Simulation summary

crystal & functional & remark & reaction barrier measured from the adsorbed reactant [eV] \\
\hline
reaction Pt(MeCp)(CH3)2* → Pt(MeCp)(CH3)* + CH3* on Pt(111) & rev-vdW-DF2 & this method missed its lab check & 0.71 \\
surface reaction CHCHCO_ads → CCHCO_ads + H_ads on single-crystal Ni(111) & r2SCAN+rVV10//rev-vdW-DF2 & the same calculation in rev-vdW-DF2 missed its lab check & 0.71 \\
Si(CH$_{3}$)(OC(CH$_{3}$)(CHC(CH$_{3}$)(O)))* → SiOC(CH$_{3}$)(CHC(CH$_{3}$)(O))* + CH$_{3}$* on Ir(111) & r2SCAN+rVV10//rev-vdW-DF2 & the same calculation in rev-vdW-DF2 missed its lab check & 1.11 \\
reaction CHCCHCHC* → CCHCHC* + CH* on Al-terminated γ-TiAl(110) & rev-vdW-DF2 & this method missed its lab check & 0.48 \\